Simulation summary

Compound & System & Functional & Remark & Result \\
\hline
w-aluminum nitride & substitutional Zn impurity at the Al site neighboring a H interstitial defect, charge -1, spin 1/2, about Cs symmetry, nucleus: N with 4 Al at 1.87 to 1.92 Å and 1 H at 2.14 Å, 2.14 Å from the atom with the most spin & HSE06 & this charge is never the stable one & isotropic ¹⁴N hyperfine coupling a 11.9 MHz; axial ¹⁴N hyperfine coupling b (A∥ = a + 2b) 3.03 MHz; quadrupole coupling eQVzz/h of ¹⁴N 0.13 MHz; field-gradient asymmetry η 0.79; net spin on the atom (in its Voronoi cell) 0.053 electrons; net s spin on the atom (in its PAW sphere) 0.005 electrons \\
c-boron nitride & B vacancy defect neighboring a H interstitial defect, charge 0, spin 1, about C3v symmetry, nucleus: N with 4 B at 1.56 to 1.58 Å, 2.45 Å from the atom with the most spin, mean of 3 alike & r2SCAN on HSE06 geometries & in a test radical the isotropic part was over 25% off the all-electron value & isotropic ¹⁴N hyperfine coupling a 3.05 MHz; axial ¹⁴N hyperfine coupling b (A∥ = a + 2b) 1.19 MHz \\